Computed values

Task: estimate the DFT (PBEsol) result for orthorhombic CuLaO3 (space group Ama2, #40).
Answer: incompressibility 125 GPa

Q: What does B3LYP give for trigonal Lu2CN2O2 (space group P-3m1, #164)?
A: The computed direct gap Eg,dir is 5.554 eV.

Q: What does DFT (PBEsol) give for rhombohedral Sn2AsTe (space group R-3m, #166) (remark: without LO-TO splitting)?
A: The highest Γ-point phonon frequency is 136 1/cm.

Task: estimate the PET-OMat-S (machine-learned potential) result for MgAuPtAl (space group F-43m).
Answer: average volume per atom 16.1 A^3/atom

Task: estimate the DFT (LDA) result for trigonal WZr3Ti2C3 (space group P3m1, #156).
Answer: DOS near EF (about ±0.2 eV) 0.822 states/eV per atom

Task: estimate the DFT (PBEsol) result for AgAuAlGaSe4 (space group I-4).
Answer: ΔEf -0.43 eV atom⁻¹

Q: What does optB86b-vdW give for hexagonal InMn (space group P6/mmm, #191) (+1% uniaxial strain along [11-20])?
A: The magnetic moment per atom is 1.55 μB per atom.

Task: estimate the hybrid DFT (HSE06) result for rhombohedral Os4Si3Ge (space group R3, #146).
Answer: Debye temperature from elastic wave velocities 375.4 K